First-principles data

Task: estimate the DD-r2SCANH with spin-orbit coupling result for Mg2HgZnTe4 (space group I-42m).
Answer: theoretical band gap 1.88 eV

Task: estimate the r²SCAN result for a CaNiGa2(130) slab (space group Cmcm) (no spin).
Answer: work function 3.59 eV

Q: What does r²SCAN give for HfV3C (space group Pnma)?
A: The net magnetic moment is 0.00 μB/atom.

Q: What does r²SCAN give for Sr2Rh3Ge5 (space group Ibam)?
A: The volume is 18.9 Å³/atom.